Calculated properties

According to r2SCAN + SOC, arsenopyrite-type IrN<sub>2</sub> (remark: The undoped crystal's own electrons and holes change the coefficient by 10 μV/K or more up to 10¹⁹ per cm³ at 600 K and up to 10²⁰ at 900 K, and the second set's often at heavier doping and lower temperature too. Those values hang on the gap, and on giving electrons and holes the same relaxation time. r2SCAN usually makes a gap too narrow. HSE06 gives these bands a gap of 1.10 eV) has a S (undoped, τ ∝ 1/DOS, 300 K) of 742 uV/K, a S (undoped, τ ∝ 1/DOS, 600 K) of 373 uV/K and a S (undoped, τ ∝ 1/DOS, 900 K) of 257 uV/K. At the r2SCAN + SOC level, Bi<sub>2</sub>SrBa<sub>2</sub> [Cmc2<sub>1</sub>] (remark: The undoped crystal's own electrons and holes change the coefficient by 10 μV/K or more up to 10¹⁹ per cm³ at 900 K, and the second set's often at heavier doping and lower temperature too. Those values hang on the gap, and on giving electrons and holes the same relaxation time. r2SCAN usually makes a gap too narrow. HSE06 gives these bands a gap of 0.88 eV) shows an intrinsic carrier density at 600 K of 2.5e+16 cm^-3 and an intrinsic carrier density at 900 K of 6.9e+17 cm^-3. According to r2SCAN+rVV10, Al<sub>2</sub>Mg<sub>2</sub>Se<sub>5</sub> [P-3m1] has a mean Mg on-site force constant of 76 N/m, a mean Al on-site force constant of 165 N/m and a mean Se on-site force constant of 121 N/m. At the r²SCAN level, AgSb<sub>2</sub>F<sub>11</sub> [I4/mcm] (remark: has imaginary modes) shows a lowest phonon frequency ω<sub>min</sub> (imaginary shown as negative) of -33 cm^-1 and a highest phonon frequency ω<sub>max</sub> of 716 cm^-1. At the r²SCAN level, SrHfSiO5 [C2/c] shows a wavenumber ν̃ of the most intense IR line of 578 cm^-1, an IR intensity of the most intense mode of 1262 km/mol, a total intensity of the IR-active modes of 7484 km/mol and a frequency of the highest polar LO mode of 981 cm^-1. According to r2SCAN + SOC, hole carriers in orthorhombic inverse perovskite Ca<sub>3</sub>SiO [Pnma] (remark: The undoped crystal's own electrons and holes change the coefficient by 10 μV/K or more up to 10¹⁸ per cm³ at 600 K and up to 10¹⁹ at 900 K, and the second set's often at heavier doping and lower temperature too. Those values hang on the gap, and on giving electrons and holes the same relaxation time. r2SCAN usually makes a gap too narrow. HSE06 gives these bands a gap of 0.62 eV) has a Seebeck coefficient S at T = 900 K and doping concentration 1e+18 cm⁻³ of 80 uV/K, a Seebeck coefficient S at T = 900 K and doping concentration 1e+19 cm⁻³ of 243 uV/K, a Seebeck coefficient S at T = 900 K and doping concentration 1e+20 cm⁻³ of 184 uV/K and a Seebeck coefficient S at T = 900 K and doping concentration 1e+21 cm⁻³ of 70 uV/K. According to HSE06 + SOC, electrons in AgCuAl2Se4 [I-42m] has a Seebeck coefficient S at T = 600 K and doping concentration 1e+18 cm⁻³ of -358 uV/K, a Seebeck coefficient S at T = 600 K and doping concentration 1e+19 cm⁻³ of -174 uV/K and a Seebeck coefficient S at T = 600 K and doping concentration 1e+20 cm⁻³ of -54 uV/K. According to r²SCAN, CuAu-ordered GaAlAs2 [P-4m2] (at 600 K) has a median mean free path of heat carriers of 110 nm, a median v<sub>g</sub> of heat-carrying phonons of 2.7 km s⁻¹ and a median lifetime of the phonons responsible for heat conduction of 35 ps. According to r2SCAN+U, VTaO<sub>4</sub> [I4<sub>1</sub>md] (temp. 300 K) has a phonon frequency below which 50% of the heat is carried for a grain size of 100 nm of 87 cm^-1 and a phonon frequency below which 90% of the heat is carried for a grain size of 100 nm of 277 cm^-1. At the r²SCAN level, ordered Ga<sub>0.5</sub>Al<sub>0.5</sub>As<sub>0.5</sub>P<sub>0.5</sub> [R3m] shows a frequency of the highest polar LO mode of 455 cm^-1. According to HSE06 + SOC, conduction-band electrons in HfInAgS<sub>4</sub> [Imma] has a Seebeck coefficient S at T = 600 K and doping concentration 1e+18 cm⁻³ of -462 uV/K, a Seebeck coefficient S at T = 600 K and doping concentration 1e+19 cm⁻³ of -269 uV/K, a Seebeck coefficient S at T = 600 K and doping concentration 1e+20 cm⁻³ of -111 uV/K and a Seebeck coefficient S at T = 600 K and doping concentration 1e+21 cm⁻³ of -68 uV/K. At the HSE06 + SOC level, electrons in CaZn2(PO4)2 [P-1] shows a maximum S²σ/τ at 300 K of 3.0 ×10¹⁰ W/(m K² s), a maximum S²σ/τ at 600 K of 8.2 ×10¹⁰ W/(m K² s) and a maximum S²σ/τ at 900 K of 15 ×10¹⁰ W/(m K² s).